First-principles data

Compound	Symmetry	Method	Density [g/cm³]	Mean distance to the nearest neighbour [Å]	Lattice constant a [Å]	Lattice constant b [Å]	Lattice constant c [Å]	Mean distance from Te to its 2 nearest neighbours [Å]
AlInSrTeSe3	Aem2, No. 39	r2SCAN	4.580	2.598	6.699	11.29	11.38	2.710